DFT results

Compound, Space group, Case, Method, Remark, Electron work function [eV]
Ta2Te3, "C2/m, #12", "2D sheet, 2-layer-thick film", r2SCAN+D3(BJ)-ATM, -, 4.76
Pt3Au(110) surface, "P4/mmm, #123", 5.9 Å thick film, r²SCAN, -, 5.63
Ir2Cu3, R-3m, "(10-11) surface, 6.9 Å film", r²SCAN, -, 4.90
HT-TiPtGe, Pnma, "(001) surface, 3.7 Å film", HSE, doubtful, 3.95
Ni2GaGe2, Pmmn, "(100) surface, 8.0 Å film", HSE, doubtful, 4.65
W2ReS6, Cm, "sheet, 2 layers", rev-vdW-DF2, -, 4.24
Si2C(100) surface, "I-4m2, #119", 8.1 Å thick film, MS0, -, 4.63
SrPt2In2, C2/m, "(110) surface, 12.1 Å film", WC, -, 4.18
ZrPdGe(010) surface, "P21/m, #11", 7.9 Å thick film, r²SCAN, -, 4.32
BaPd2GeAs(100) surface, "I4/mmm, #139", 8.8 Å thick film, r²SCAN, -, 3.59
TiNi2Si3(101) surface, "I4/mmm, #139", 7.3 Å thick film, HSE, -, 4.49
LaNiSnSi(001) surface, "Cmcm, #63", 8.6 Å thick film, r²SCAN, -, 3.92
Ti6In2N, Fm-3m, "(111) surface, 9.5 Å film", HSE, -, 4.61
Hf2Ge, I4/mcm, "(101) surface, 10.2 Å film", HSE, -, 3.49
Ni4CuSe8(001) surface, "F-43m, #216", 14.8 Å thick film, vdW-DF3-opt2, -, 5.40
1T-TiSSe, -, "2D sheet, 1 layer thick", r2SCAN+D3(BJ), -, 5.52
Hf4NiGe(100) surface, "I422, #97", 9.7 Å thick film, GGA-PBEsol, -, 3.24
V4WIr5(110) surface, "P4/mmm, #123", 5.8 Å thick film, HSE, -, 4.89
Sc2NiAl(110) surface, "P4/mmm, #123", 9.1 Å thick film, HSE, -, 3.71
BaAg2GaGe, -, "(100) film, about 9 Å thick (on the ordered crystal's own axes)", GGA-PBEsol, -, 3.62
Ag2Cu3(100) surface, "P4/mmm, #123", 4.2 Å thick film, GGA-PBEsol, -, 4.34
Pt3SSe2Te3, "Cm, #8", "2D sheet, 2-layer-thick film", rev-vdW-DF2, doubtful, 5.32
RuCuAl2(110) surface, "Fm-3m, #225", 4.2 Å thick film, rev-vdW-DF2, -, 4.64
KIrS2(11-20) surface, "R3m, #160", 5.5 Å thick film, GGA-PBEsol, -, 3.47